Within vdW-DF2, the magnesium osmium ruthenium oxide Mg2OsRuO8 (space group #3) is found to have a density of states within about 0.4 eV of the Fermi level of 0.476 states/eV per atom, a spin polarisation near the Fermi level of -0.36 % and a largest spin moment on one atom of 1.311 μB.

Within SCAN0, In2Cs4SeCl9 (space group #8) (pair in the far arrangement) is found to have a theoretical gap between filled and empty levels of 2.639 eV, a net spin moment of the cell of 2 μB and a largest spin moment on one atom of 0.557 μB.

Within GGA-PBEsol, the (110) surface of Cs4CrTe4 (space group I-42m) (21.2 Å film) is found to have an ionization potential of 3.4 eV.

Sn_Al in Rh3CuAl2 intermetallic (space group #123) (1 in every 8 substituted) was studied in AM05, where its density of states within about 0.4 eV of the Fermi level equals 0.536 states/eV per atom.

Within GGA-PBEsol, a thin (110)-oriented layer of Zr2PdAl intermetallic (approximately 11 Å thick, with In on the outermost Al sites) is found to have a work function of 4.0 eV.

W2Pt4Ni3 (space group C2/m) was studied in r²SCAN, where its shortest distance between two atoms equals 2.552 Å.

V_As⁰ (site 4 of 5) in Ga6InP2As5 (space group #8) (pure-element reservoirs, 42-atom supercell) was studied in r2SCAN+D3(BJ) (remark: doubtful), where its defect formation energy equals 3.8 eV.

Within BEEF-vdW, ReGa3 intermetallic (space group #136) is found to have a theoretical band gap of 0.0 eV.

The (001) surface of barium chromium sulfide BaCrS2 (space group #129) (9.0 Å thick film) was studied in SevenNet-0 (machine-learned potential), where its surface energy equals 0.2 J/m².

The (101) surface of B11 TiAg (space group P4/nmm) (13.5 Å film) was studied in GGA-PBEsol, where its theoretical band gap equals 0.0 eV.

a (110)-oriented LiMgPdSn-type SnCoFeTi surface (6.3 Å thick film) was studied in r²SCAN (remark: doubtful), where its density of states within about 0.2 eV of the Fermi level equals 0.660 states/eV per atom, its spin polarisation near the Fermi level equals -23.72 % and its largest spin moment on one atom equals 2.912 μB.

Within HSE12+SOC, the (010) surface of indium aluminum telluride InAlTe3 (space group #14) (8.1 Å thick film) is found to have an electron affinity of 3.9 eV.

Within r²SCAN, Cd substituting for In (11-fold site) in Sc3Ni2In4 (space group P-6) (1 in 12) is found to have a substitution energy of 0.2 eV.

A thin (010)-oriented layer of FePd5 intermetallic (approximately 11 Å thick, with Cu on the outermost Pd sites) was studied in HSE, where its net moment equals 0.7 μB per atom.

Within HSE, a (010) film of Y2Ni2Sn (about 11 Å thick, with Pd for the outermost Ni) is found to have a work function of 3.8 eV.

Within GGA-PBEsol, Na2ScSbS4 (space group P2/m) is found to have an elastic Debye temperature of 368.4 K.